crystal	system	theory	remark	infrared intensity per cell for polarization perpendicular to the surface [km/mol]
amorphous SiO2 slab bearing 4.1 OH per square nanometer of surface	band of the Si-O stretch of OH bonded to Si (mixed with the bend of OH bonded to Si; motion of the slab's own bonds; the highest in wavenumber of 3 such; one mode per cell) at the reacting site after the step O-H* + SiMe3Cl → O-SiMe3* + HCl, 1.5 nm² cell	r2SCAN+rVV10	not checked against measurements; one small patch, and a learned potential made the glass; the product may have lower forms	0.1